First-principles data

formula; system; method; remark; result
SiO₂(101) (α-cristobalite, single SiOH: 4.9 nm⁻²); "F atom (bonded to Al; accepting an H bond from O; one of 2 alike) of intact adsorbed AlF3, coverage 0.61 per nm²"; r2SCAN+rVV10; -; "bond length F-Al 1.67 Å; hydrogen-bond length from H to its acceptor (accepted from O) 1.75 Å; height above the adsorbate-free surface's top heavy atom 1.7 Å"
amorphous Al₂O₃ bearing 7.2 fluorine atoms per square nanometer; "surface F atom (bonded to Al, and to Si of the adsorbate; 0.1 Å below the adsorbate-free surface's top heavy atom) beside reacted SiF4 (split into F3Si (on Al, F and O) and F (on Al)), coverage 0.90 per nm²"; r2SCAN+rVV10; "one small patch, and a learned potential made the glass; the surface is metastable, as it has a lower form; other products may be lower"; "bond length F-Al 1.72 Å; bond length F-Si (to the adsorbate) 2.01 Å"
bare RuAl(110); F atom (bonded to Al and 2 Ru of the surface) of reacted NF3 (split into N (on Al and Ru) and 3 × F (on Al and Ru)), coverage 1.00 per nm²; r2SCAN+rVV10; other products may be lower; "bond length F-Al (to the surface) 1.76 Å; shortest bond length F-Ru (to the surface) 2.40 Å; longest bond length F-Ru (to the surface) 2.42 Å; height above the adsorbate-free surface's top heavy atom 1.4 Å"
gaseous fluorodimethylaluminium (AlMe2F); F atom (bonded to Al), isolated molecule; r2SCAN+rVV10; -; bond length F-Al 1.66 Å